- L21 SnCo2Mn, under +3.38% shear between [110] and [001]: r²SCAN+rVV10 density of states within about 0.2 eV of the Fermi level 0.410 states/eV per atom, mean Fermi velocity 4.998 10⁵ m/s, spin polarisation near the Fermi level 25.12 %, largest spin moment on one atom 3.429 μB, energy relative to the unstrained cell 5.817 meV/atom, shear stress 4.306 GPa; vs experiment: unstrained SnCo2Mn (L2_1, Fm-3m): ordered moment = 4 μB (for Mn)
- MoTiSSe3 (P3m1), biaxially strained by +1.6% in the (0001) plane: GFN1-xTB (tight binding) (remark: doubtful: it relaxed to a cell whose proportions differ from the given one's by over 8%) density of states within about 0.2 eV of the Fermi level 0.667 states/eV per atom, energy relative to the unstrained cell 4.775 meV/atom, mean in-plane stress, positive in tension 2.261 GPa
- Cu2Nb (Immm), lattice parameters set to NbNi2 values: PBEsol mean distance to the nearest neighbour 2.533 Å, mean distance from the Cu site to its 12 nearest neighbours 2.612 Å
- CsAuTe2Se (C2/c): r2SCAN (remark: doubtful) mean electronic relative permittivity 8.248, long-wavelength refractive index (mean over directions) 2.872
- AgBiF4 (P4/mmm): SevenNet-l3i5 (machine-learned potential) bulk modulus 67 GPa
- AlInPSb (Cm): r2SCAN (remark: doubtful) hole mass (harmonic mean over directions) 0.200 m_e
- Ga3CuSc2 (Pmm2): r2SCAN volume 17.0 Å³/atom
- CdK2SiTe4 (I-42m), under +1.2% shear between [110] and [001]: PET-MAD-S 1.6 (machine-learned potential) energy relative to the unstrained cell 0.115 meV/atom, shear stress 0.105 GPa